Computed values

According to PBEsol, the (110) surface of RhPt4 (I4/m) (4.4 Å film) has a work function φ of 5.6 eV.
According to HISS, CaPPt(11-20) surface (P-6m2) (16.1-Å-thick slab) has a work function φ of 4.0 eV.
At the PBEsol level, a film with its surfaces parallel to the (110) planes of Mo3TaTi2 (about 9 Å thick, with zirconium in place of the outermost titanium) shows a work function φ of 4.4 eV.
According to PBEsol, CoLaOP(100) surface (P4/nmm) (9.7-Å-thick slab) has a work function φ of 3.7 eV.
At the PBEsol level, a sheet of TaMoSe4 (Pmma) (4 layers) shows a work function φ of 5.5 eV.
According to HSE06, the (100) surface of FeCoPt2 (I4/mmm) (9.4 Å film) has a work function φ of 4.7 eV.
At the PBEsol level, AlNiRu(001) surface (Cmcm) (7.5-Å-thick slab) shows a work function φ of 4.7 eV.
At the HSEsol level, N5Sc4Ti(110) surface (I4/mmm) (6.6-Å-thick slab) (remark: doubtful) shows a work function φ of 2.4 eV.
At the vdW-DF2 level, the (001) surface of Ti3Ni (Cmcm) (6.1 Å film) shows a work function φ of 4.3 eV.
At the PBEsol level, CoIr3(100) surface (Imm2) (4.0-Å-thick slab) shows a work function φ of 5.0 eV.
According to HISS+SOC, N6ScY2Zr3(010) surface (C2/m) (14.7-Å-thick slab) has a work function φ of 2.9 eV.
At the HISS level, BaBi3(111) surface (Pm-3m) (8.8-Å-thick slab) shows a work function φ of 3.5 eV.
At the r²SCAN+rVV10 level, a freestanding sheet of Al2Ni2Se5 (P-3m1) (2-layer-thick film) (remark: not the ground state; doubtful) shows a work function φ of 3.9 eV.
At the HSE06 level, a film with its surfaces parallel to the (0001) planes of Ni2Sn3 (~12 Å thick) (remark: doubtful) shows a work function φ of 3.9 eV.
At the HSE06 level, BiC2GeHf4(11-20) surface (P-6m2) (5.0-Å-thick slab) shows a work function φ of 3.7 eV.
At the rVV10 level, a freestanding sheet of SeTeW (C2/m) (thickness 1 layer) shows a work function φ of 4.7 eV.
At the HSE06 level, ScZr7(010) surface (Immm) (9.8-Å-thick slab) shows a work function φ of 3.4 eV.
According to HSE06, the (110) surface of MgYSc4 (P4/mmm) (9.4 Å film) has a work function φ of 2.9 eV.
At the PBEsol level, Co3Ti2Y(110) surface (P4/mmm) (4.2-Å-thick slab) shows a work function φ of 3.6 eV.
At the r²SCAN+rVV10 level, In2Se(10-11) surface (P-3m1) (8.9-Å-thick slab) shows a work function φ of 3.9 eV.
According to BLYP, the (001) surface of WCr (Imma) (12.8 Å film) has a work function φ of 4.1 eV.
According to HSEsol, a film with its surfaces parallel to the (10-10) planes of BiMg5 (~8 Å thick ({11-20} of the parent hexagonal lattice), outermost Mg replaced by In) has a work function φ of 3.9 eV.
At the PBEsol level, B4BaPt4(001) surface (I4/m) (5.3-Å-thick slab) shows a work function φ of 4.2 eV.
According to MS-PBEl, GeInTe2(11-20) surface (R-3m) (8.5-Å-thick slab) has a work function φ of 4.4 eV.